Q: What does r2SCAN give for Ti8PbGe3 (Imm2) (at 2.5 GPa)?
A: The unit cell dimension a is 4.542 Å, the lattice constant b is 10.81 Å, the c-axis length is 7.886 Å, the density is 6.928 g/cm³, the mean nearest-neighbor separation is 2.615 Å and the smallest first-neighbour distance of germanium is 2.544 Å.

Q: What does PET-OMat-S (machine-learned potential) give for monoclinic Ge₃La₄Sn (#8) (-3% (010) biaxial strain) (remark: without LO-TO splitting)?
A: The top zone-centre optical mode is 167 cm^-1.

Task: estimate the mTASK result for GaBiO4 (Cmmm).
Answer: electron band mass 0.13 m₀

Q: What does r2SCAN give for tetragonal Au₂CuIn (#123)?
A: The elastic Debye temperature θD is 171.3 K.